Formula; Space group; System; Theory; Remark; Result
LiF; Fm-3m; cleavage along the (211) plane, both surfaces Li–F terminated, initial interplanar distance 0.81 Å at the cleavage plane; HSE06 on r2SCAN geometries; "not checked against measurements; the clean faces are a reconstruction, which may need heat to form"; relaxed work of separation (both faces together, in the 1×1 cell) 1.727 J/m²
S substituting for one Al atom at a depth of 5.7 Å in Al-terminated NiAl(100); -; -; BEEF-vdW on rescaled rev-vdW-DF2 geometries; "the same calculation in rev-vdW-DF2 missed its lab check on pure metals; the clean slab may be magnetic"; substitution energy (S taken from gaseous H2S minus H2, Al returned to solid Al) 2.68 eV
interstitial In in amorphous CaMgSi2O6; -; charge state +2, ground-state site in each structural model, averaged over models; DFT-r2SCAN; "this method missed its lab check; a learned potential made the glass"; distance from In to its nearest atom 2.14 Å
Ti; P63/mmc; close-packed steps (A and B in turn) on the (0001) surface, unreconstructed, one layer high, from the vicinal (0 1 -1 11) surface with terraces 13.8 Å wide, mean of two alternating steps; LDA on rescaled PBEsol geometries; such dipoles came out smaller than the few measured ones; step dipole moment per period (positive if it lowers the work function) 0.373 D
Ge(110), each top Ge atom capped by one H, after adsorption of 1.5 HCl nm⁻²; -; surface unit cell of 1.36 nm²; RPBE//r2SCAN+rVV10; "a rebuilt layer, which a real surface needn't reach; r2SCAN+rVV10 missed its lab check on level shifts"; shift of the vacuum level from the unmodified surface (against the potential deep in the slab) 0.42 eV
NiF2(110); -; reaction Ni* + 2 F* + 2 C2H6(g) → Ni vacancy + Ni(C2H5)2(g) + 2 HF(g) at a top Ni atom (originally bonded to 5 F), 1.20 nm² cell; rev-vdW-DF2//r2SCAN+rVV10; "r2SCAN+rVV10 missed its lab check on which materials etch; its electronic state is in doubt"; overall reaction energy per atom removed 5.32 eV
Cl_O point defect in a-HfO2 sandwiched by Ru(0001) contacts; -; in a-HfO2, 8.6 Å from the outermost atomic plane of the electrode at interface 1, coordinated by 3 Hf, 10.5×10¹³ cm⁻²; DFT-HSE06; "one site in one model; includes a wider rearrangement of the stack; run without spin; not checked against measurements"; formation energy at the electrode's Fermi level (against Cl2 molecules and O2 molecules) 1.49 eV
gaseous SeMe(SMe); -; name: (methanethiolato)(methyl)selenium; binary-encounter-Bethe (BEB) theory on G0W0 levels//ωB97X-D3(BJ); not checked against measurements; "total electron-impact ionization cross section at 70 eV 15.1 Å²; total electron-impact ionization cross section at 100 eV 14.2 Å²; total electron-impact ionization cross section at 200 eV 10.7 Å²; total electron-impact ionization cross section at 500 eV 6.00 Å²; total electron-impact ionization cross section at 1000 eV 3.57 Å²"
AlV2C; P6_3/mmc; rhenium diffusion by exchange with a vacancy, Al-site substitutional–vacancy pair, vacancy also on the Al site; optB86b-vdW on r2SCAN geometries; not checked against measurements; solute-vacancy binding energy (positive if they attract) -0.04 eV
gaseous InFI2; -; name: fluorodiiodoindium; binary-encounter-Bethe (BEB) theory on G0W0 levels//ωB97X-D3(BJ); this method missed its lab check; peak total electron-impact ionization cross section 15.0 Å²
2H-AlN; -; aluminum-on-nitrogen antisite defect, total magnetic moment 2 μB for q = +2 and 3 μB for q = +1; DFT-HSE06; -; "mass-weighted displacement ΔQ between the charge states (+2/+1) 3.87 amu^½ Å; largest displacement of an atom between the charge states (+2/+1) 0.48 Å"
4H-SiC; P6_3mc; scandium replacing silicon paired with the fluorine interstitial, most stable geometry for each charge state; DFT-r2SCAN; not checked against measurements; "transition level above valence band (+1/0) 0.20 eV; pressure coefficient of the transition level's height above the valence band (+1/0) 6 meV/GPa; pressure coefficient of the transition level's depth below the conduction band (+1/0) -4 meV/GPa"
Sn-doped BAs (F-43m, 5.7×10²⁰ cm⁻³, 1.56% of B sites substituted); -; non-SOC calculation, ordered array of neutral impurities, host at its undoped r2SCAN lattice constants; DFT-r2SCAN; not checked against measurements; "band velocity relative to the undoped band's (corrected for the array's band folding, at the Fermi surface) 0.98; spectral weight kept by the unfolded band (at the Fermi surface) 81 %; share of the band on Sn (at the Fermi surface) 5.0 %; share of the band on the replaced atom before doping (at the Fermi surface) 0.7 %"
wurtzite ZnO; P63mc; Os on Zn's site, charge +3, spin 1/2, about Cs symmetry, nucleus: Zn with 4 O at 1.95 to 2.08 Å, 3.43 Å from the atom with the most spin; DFT-HSE06; the isotropic part lacks core polarization; "isotropic ⁶⁷Zn hyperfine coupling a 6.48 MHz; axial ⁶⁷Zn hyperfine coupling b (A∥ = a + 2b) 0.80 MHz"
cubic ZnTe; -; zinc-site vacancy, total magnetic moment 0 μB for q = 0 and 1 μB for q = -1; DFT-r2SCAN; "the spin is unsure; one charge would lose its carrier to a band; this method missed its lab check"; "transition level above valence band (0/-1) -0.24 eV; transition level below conduction band (0/-1) 2.04 eV"
HfO2; Pca21; N on O's site next to interstitial H, charge +2, at a 3-fold site of O, C1 symmetry, local vibrational mode: the 3rd highest of 4, a bend or wag of H across its bond to N; DFT-r2SCAN; -; "isotope shift of the harmonic wavenumber (¹⁵N in place of ¹⁴N at the defect's N) -5.8 cm-1; isotope shift of the harmonic wavenumber (¹⁸O in place of ¹⁶O at an O 1.50 Å from the defect's N) -1.2 cm-1"